Simulation summary

## thermal atomic layer deposition of Ru on Ru(0001) from Ru(dmbd)(CO)3 and NH3, with the metal precursor dosed first, doses: 10 Pa for 2 s then 100 Pa for 10 s, with 5 s purges, dmbd: 2,3-dimethylbutadiene
a mean-field microkinetic model on RPBE//rev-vdW-DF2 (worse than guessing on published processes) results
remark: this model missed its lab check; the model has no sink for the precursor's carbon, so any that stays limits growth; no growth of Ru, with solid C favoured; that may be false, as this functional puts deposition too far uphill; not yet steady
net growth per cycle (GPC) of Ru at 400 °C: 0.0077 atoms/nm²